F on N's site at the perfect basal screw dislocation in GaN [P63mc] (Burgers vector 1/3⟨11-20⟩, line along ⟨11-20⟩, core structure: shuffle set, in the middle of a six-membered ring, one defect per 12.7 Å of line) was studied in HSE06 on r2SCAN geometries (remark: the same calculation in r2SCAN missed its lab check in Si), where its Eb to the dislocation (Eb > 0 attractive), EF − E_VBM = 0.16 eV equals 1.43 eV and its Eb to the dislocation (Eb > 0 attractive), EF − E_VBM = 2.98 eV equals 2.66 eV.

Ge on Si's site at the threading edge (a-type) dislocation in SiC [P63mc] (4H polytype, Burgers vector 1/3⟨11-20⟩, line along [0001], glide plane (1-100), lowest core structure found, one defect per 10.1 Å of line) was studied in HSE06 on r2SCAN geometries (remark: the same calculation in r2SCAN missed its lab check in Si; may not be converged with the cell's size; a better reconstructed core would probably bind less), where its Eb to the dislocation (Eb > 0 attractive), EF − E_VBM = 0.97 eV equals 0.68 eV and its Eb to the dislocation (Eb > 0 attractive), EF − E_VBM = 1.89 eV equals 0.88 eV.

Within HSE06 on r2SCAN geometries, 90° Shockley partial dislocation with an He interstitial in Si (silicon) [Fd-3m, No. 227] (Burgers vector 1/6⟨112⟩, line along ⟨110⟩, glide plane (111), core structure: glide set, with the double-period reconstruction, one defect per 15.4 Å of line) (remark: the same calculation in r2SCAN missed its lab check) is found to have a binding energy to the dislocation in charge state 0 (positive = attractive) of 0.53 eV.

Cu_i at the 30° P-core Shockley partial in GaP (gallium(III) phosphide) [F-43m, No. 216] (Burgers vector 1/6⟨112⟩, line along ⟨110⟩, glide plane (111), core structure: glide set, with its core atoms paired along the line, one defect per 15.4 Å of line) was studied in r²SCAN (remark: this method missed its lab check in Si; includes the potential of a charged line, which depends on the cell), where its segregation energy from the bulk (charge state +1) to the dislocation core (charge state -1), Fermi level at mid-gap, sign chosen so that positive means attraction equals 1.69 eV, its binding energy to the dislocation in charge state +1 (positive = attractive) equals 0.14 eV and its binding energy to the dislocation in charge state -1 (positive = attractive) equals 3.24 eV.

Au on Ga's site at the Ga core of the 90° Shockley partial in GaAs [F-43m] (Burgers vector 1/6⟨112⟩, line along ⟨110⟩, glide plane (111), core structure: glide set, with the double-period reconstruction, one defect per 16.0 Å of line) was studied in dielectric-dependent r2SCAN hybrid on r2SCAN geometries (remark: the same calculation in r2SCAN missed its lab check in Si), where its segregation energy from the bulk (charge state -1) to the dislocation core (charge state 0), Fermi level at mid-gap, sign chosen so that positive means attraction equals 1.36 eV.

Ti substituting for In at the In core of a 90° Shockley partial in InP (indium(III) phosphide) [F-43m, No. 216] (Burgers vector 1/6⟨112⟩, line along ⟨110⟩, glide plane (111), core structure: glide set, with the double-period reconstruction, one defect per 16.7 Å of line) was studied in r²SCAN (remark: this method missed its lab check in Si; includes the potential of a charged line, which depends on the cell), where its Eb to the dislocation (Eb > 0 attractive), EF − E_VBM = 0.54 eV equals 0.61 eV and its Eb to the dislocation (Eb > 0 attractive), EF − E_VBM = 1.03 eV equals 0.24 eV.